Calculated properties

According to vdW-DF3-opt2, BeZn3SeTe2S (Pmm2) has a hole eff. mass (directional harmonic avg.) of 0.246 m₀ and a ΔH_mix relative to BeZn3SeTe3 (Pmm2) and BeZn3SeS3 (Pmm2) of 34.96 meV atom⁻¹.
According to DFT (PBEsol), Sn4S7Se (R3m) (remark: doubtful) has a ⟨ε_∞⟩ of 7.694, an average lattice thermal conductivity at 300 K of 5.457 W/mK, a lattice thermal conductivity perpendicular to the c axis at 300 K of 5.344 W/mK, a κ_L,c(300 K) of 5.683 W/mK, an isotopically pure lattice thermal conductivity κ_pure at 300 K, averaged over x, y and z of 5.539 W/mK and a directionally averaged long-wavelength refractive index of 2.774.
According to PET-OMat-S (machine-learned potential), Mn2As3P5 (P1) has a frequency of the lowest Γ-point optical mode (negative values denote imaginary frequencies) of 117.4 1/cm.
At the PET-OMAD-S (machine-learned potential) level, YSc5N6 (Pmmm) shows a B_0 of 194 GPa.
At the HSE06+D3(BJ) level, WZrS4 (P2/m) shows a calculated E_gap of 0.00 eV.
According to mBEEF, Ca4La4IrRu (I4/mmm) has an atomic volume of 36.5 Å³ per atom.
At the hybrid DFT (HSE06) level, PtSi2 (Pnnm) (remark: without LO-TO splitting) shows a highest optical phonon frequency at Γ of 458 1/cm.
At the SCAN level, Sc3Te2Se (P-3m1) (-4.5% uniaxial strain along [0001]) shows an average DOS within approximately ±0.2 eV of the Fermi level of 0.684 states/eV per atom.
According to hybrid DFT (HSE06), AlAgZr (Amm2) has a calculated E_gap of 0.00 eV.
According to PET-MAD-S 1.6 (machine-learned potential), Mg2Cd3ZnTe6 (P-4m2) has a Hill-averaged shear modulus G_H of 14.08 GPa, a VRH-averaged elastic modulus E of 37.66 GPa, an elastic stiffness c11 of 61.48 GPa, an elastic stiffness c12 of 20.54 GPa, an elastic stiffness c13 of 32.89 GPa and an elastic stiffness c33 of 51.47 GPa.
According to DFT (r2SCAN), MgNaBN2 (I-4m2) (-2.25% uniaxial strain along [001], other dimensions held) (remark: without LO-TO splitting) has a highest optical phonon frequency at Γ of 1732 1/cm.
According to DFT (r2SCAN), CuRuNbW (P2/m) has an E_form of 0.08 eV atom⁻¹.
According to DFT (LDA), L1₂-ordered AgPt3 (+1.6% uniaxial strain along [001]) has a frequency of the lowest Γ-point optical mode (negative values denote imaginary frequencies) of 121.9 1/cm.
According to DD-PBE0, AlGaB2N4 (Amm2) (-1.6% biaxial strain in the (001) plane) has a calculated minimum direct band gap of 4.912 eV.
At the SevenNet-l3i5 (machine-learned potential) level, VIr3 (Pm-3m) (-1.5% uniaxial strain along [001]) shows an energy difference ΔE with respect to the unstrained lattice of 2.665 meV atom⁻¹ and an applied uniaxial stress (σ > 0 for tension) of -3.935 GPa.
According to rSCAN, TaLiN2 (R-3m) has a calculated E_gap of 1.46 eV.
According to r²SCAN+SOC, Ti2Hf2N3 (Imm2) has an atomic volume of 12.1 Å³ per atom.
According to DFT (PBEsol), Cd2RbBO3Cl2 (R32) has an elastic stiffness c33 of 20.09 GPa, an elastic stiffness c44 of 4.40 GPa, an ω_max(Γ) of the simulation cell of 1232 1/cm, a Voigt-Reuss-Hill Poisson ratio ν_VRH of 0.336, a v_L (polycrystal) of 3.265 km/s and an aggregate shear-wave velocity V_S of 1.623 km/s.
According to DFT (PBEsol), Cu3VY2 (R-3m) has a frequency of the lowest Γ-point optical mode (negative values denote imaginary frequencies) of 89.40 1/cm.
According to rev-vdW-DF2, AlAgY (P-62m) has an E_form of -0.46 eV atom⁻¹.
At the DFT (r2SCAN) level, ZrBa2Li2S5 (C2/m) (-0.5% biaxial strain in the (001) plane) shows a cell parameter a of 13.59 Å, a b lattice parameter of 4.008 Å, a length of lattice vector c of 9.727 Å, a D_calc of 3.839 g cm⁻³, a mean nearest-neighbour distance of 2.549 Å and a shortest center-to-vertex distance in the Zr coordination polyhedron of 2.535 Å.
At the PET-MAD-S 1.6+D3(BJ) (machine-learned potential) level, GeSiCSn (Cc) (at 2.5 GPa) shows a frequency of the lowest Γ-point optical mode (negative values denote imaginary frequencies) of 105.8 1/cm.
According to DFT (r2SCAN), MoSi2-type AlAu2 (+1% biaxial strain in the (001) plane) has a frequency of the lowest Γ-point optical mode (negative values denote imaginary frequencies) of 87.99 1/cm.
At the DFT (PBEsol) level, Ru4FeMnTa2 (I4/mmm) shows a B_0 of 246 GPa.